Simulation summary

| crystal | space group | functional | theoretical absorption onset relative to the band gap [eV] | direct absorption onset at α = 10 μm⁻¹ [eV] | direct absorption coefficient at 589 nm [per μm] | ideal solar cell efficiency η (thickness L = 0.5 μm, direct absorption) [%] |
|---|---|---|---|---|---|---|
| Na3PaSn2Te6 | C2/m | r2SCAN+rVV10 shifted to the HSE06 gap | 0.34 | 1.97 | 17 | 22.7 |
| C$_{20}$H$_{28}$NiS$_6$ | P$\bar{1}$ | r2SCAN+rVV10 shifted to the HSE06 gap | 0.00 | 0.86 | 0.68 | 23.3 |
| NaCa2RhO4 | Cmmm | r2SCAN shifted to the HSE06 gap | 0.51 | 3.88 | 0.00 | 2.1 |
| Cs$_2$AsH | Cmcm | r2SCAN+rVV10 shifted to the HSE06 gap | 0.58 | 2.52 | 0.23 | 13.5 |
| C$_9$H$_6$N$_2$O$_2$S | P$\bar{1}$ | r2SCAN+rVV10 shifted to the HSE06 gap | 0.06 | 3.08 | 0.00 | 4.4 |
| NaAtBr2 | R-3m | r2SCAN+rVV10 shifted to the HSE06 gap | 1.10 | 3.81 | 0.17 | 7.9 |
| Tl$_2$PbZrS$_4$ | C2/c | r2SCAN+rVV10 shifted to the HSE06 gap | 0.98 | 2.77 | 0.00 | 7.8 |
| Hf$_2$FePdSb$_2$ | I$\bar{4}$2d | r2SCAN shifted to the HSE06 gap | 0.68 | 2.05 | 15 | 15.0 |